DFT results

ordered Cd₀.₈Zn₀.₂Se₀.₆S₀.₂Te₀.₂ [#5], ordering with C2 symmetry, 50% of pairs unlike by Stillinger-Weber (force field) => bulk modulus 55 GPa
GaSeTe [P1] by PBEsol => bulk modulus 35 GPa
carbon diselenide [#205] by PET-OMat-S+D3(BJ) (machine-learned potential) => bulk modulus 9 GPa
C49 zirconium disilicide by HSE06 => bulk modulus 137 GPa
Cd3Zn3SSe5 [P3m1] by PBEsol => bulk modulus 58 GPa
Al2PSb [P3m1], on the lattice of Ga2PSb by PET-MAD-S 1.6 (machine-learned potential) => bulk modulus 67 GPa
AgNi2VS4 [P-42m] by MACE-MPA-0 (machine-learned potential) => bulk modulus 28 GPa
Au₂AgSb [#123] by PBEsol => bulk modulus 119 GPa
CdGaAlSe₂TeS [#1] by PET-OMAD-S+D3(BJ) (machine-learned potential) => bulk modulus 40 GPa
Ni₂CuSn [#59] by PET-OMat-S (machine-learned potential) => bulk modulus 150 GPa
VPt7 [Fm-3m] by r2SCAN => bulk modulus 257 GPa
BaSnS3 [Pm-3m], at 12 GPa by SevenNet-0 (machine-learned potential) => bulk modulus 115 GPa
Cr₃CoAl₄ [#123] by PET-OMat-S (machine-learned potential) => bulk modulus 123 GPa
KTlBr2 [R-3m] by SevenNet-0 (machine-learned potential) => bulk modulus 13 GPa
ScB₄Sb₅ [#82] by PET-MAD-S 1.6+D3(BJ) (machine-learned potential) => bulk modulus 76 GPa
Ti₂Ge [#140] by PBEsol => bulk modulus 140 GPa
Rb2SCl4 [I4/mmm] by AM05 => bulk modulus 10 GPa
BaRh3Cu2 [P6/mmm] by MACE-MPA-0 (machine-learned potential) => bulk modulus 110 GPa
PbHg₃S₂Se₂ [#42] by PBEsol => bulk modulus 47 GPa
CaLaGaSn [#38] by PBEsol => bulk modulus 52 GPa
Se₂Br [#12], cell parameters taken from Se₂Cl by rev-vdW-DF2 => bulk modulus 38 GPa
Ca₃STe₂ [#164] by LDA => bulk modulus 50 GPa
Pt₂Pd₂Fe₅ [#12] by EAM (force field) => bulk modulus 175 GPa
ordered InP₀.₆As₀.₄ [#5] by PET-MAD-S 1.6 (machine-learned potential) => bulk modulus 61 GPa